Computed values

1. Cs2BaPa2O7 in I4/mmm: r²SCAN + spin-orbit coupling r²SCAN bandgap including SOC 2.97 eV